At the hybrid DFT (HSE06) level, Cd on In's site in bixbyite In2O3 (Ia-3) (charge 0, spin 1/2, on the In site with 6 O at a mean 2.19 Å, about C2 symmetry, nucleus: In with 6 O at 2.17 to 2.19 Å, 2.19 Å from the atom with the most spin, mean of 2 alike) (remark: the isotropic part lacks core polarization) shows an isotropic hyperfine coupling constant a_iso for ¹¹⁵In of -78.1 MHz and an axial component of the ¹¹⁵In hyperfine tensor, (A∥ − a_iso)/2 of 1.19 MHz.